DFT results

Ga2O3 in the amorphous state, O atom (neighbours Ga at 1.88 Å (which has 3 O), Ga at 1.90 Å (4 O), Ga at 1.92 Å (5 O); 2.95 Å from the defect) at an O vacancy (charge +1; the missing O was bonded to 4 Ga; nearest metals Ga at 1.8 Å, Ga at 2.2 Å, Ga at 2.2 Å, Ga at 2.3 Å and Ga at 3.4 Å); LAK on r2SCAN geometries (remark: not checked against measurements; a learned potential made the glass; this form is never the stable one in HSE06); isotropic ¹⁷O hyperfine constant a_iso: -42.8 MHz; principal ¹⁷O hyperfine coupling constant of smallest magnitude: -33.2 MHz; principal ¹⁷O HFCC (middle in magnitude): -33.6 MHz; principal value of A(¹⁷O) with the largest magnitude: -61.6 MHz
amorphous In-Ga-O with In:Ga = 1:1, O atom (neighbours Ga at 1.92 Å (which has 4 O), Ga at 1.97 Å (4 O), In at 2.26 Å (4 O); 2.54 Å from the defect) at an O vacancy (charge +1; the missing O was bonded to 3 In and 1 Ga; nearest metals In at 1.9 Å, In at 2.1 Å, Ga at 2.4 Å, In at 2.6 Å and In at 3.8 Å); HSE06 on r2SCAN geometries (remark: not checked against measurements; a learned potential made the glass; this form is never the stable one in HSE06); isotropic ¹⁷O hyperfine constant a_iso: -54.2 MHz; principal ¹⁷O hyperfine coupling constant of smallest magnitude: -43.5 MHz; principal ¹⁷O HFCC (middle in magnitude): -43.8 MHz; principal value of A(¹⁷O) with the largest magnitude: -75.3 MHz
amorphous phase of InGaZnO4 (270 K/ps quench), O atom (neighbours Ga at 1.82 Å (which has 3 O), Ga at 1.83 Å (4 O), Zn at 2.02 Å (5 O); 2.79 Å from the defect) at an O vacancy (charge +1; the missing O was bonded to 1 Ga and 2 Zn; nearest metals Ga at 1.6 Å, Zn at 2.0 Å, Zn at 2.4 Å, Ga at 2.7 Å and Ga at 2.7 Å); LAK on r2SCAN geometries (remark: not checked against measurements; a learned potential made the glass; this form is never the stable one in HSE06); isotropic ¹⁷O hyperfine constant a_iso: -66.0 MHz; principal ¹⁷O hyperfine coupling constant of smallest magnitude: -57.3 MHz; principal ¹⁷O HFCC (middle in magnitude): -57.8 MHz; principal value of A(¹⁷O) with the largest magnitude: -82.9 MHz
amorphous In-Ga-O with In:Ga = 3:1, O atom (neighbours Ga at 2.06 Å (which has 4 O), In at 2.09 Å (4 O), In at 2.20 Å (6 O), In at 2.63 Å (6 O); 2.82 Å from the defect) at an O vacancy (charge +1; the missing O was bonded to 3 In and 1 Ga; nearest metals Ga at 1.7 Å, In at 1.9 Å, In at 2.4 Å, In at 3.2 Å and Ga at 3.4 Å); r2SCAN meta-GGA (remark: not checked against measurements; a learned potential made the glass; it may ionize in a larger cell; this form is never the stable one in HSE06); isotropic ¹⁷O hyperfine constant a_iso: -125 MHz; principal ¹⁷O hyperfine coupling constant of smallest magnitude: -112 MHz; principal ¹⁷O HFCC (middle in magnitude): -113 MHz; principal value of A(¹⁷O) with the largest magnitude: -150 MHz